[r²SCAN+rVV10] KAgTeCl6 (#149): average electron effective mass = 2.00 m₀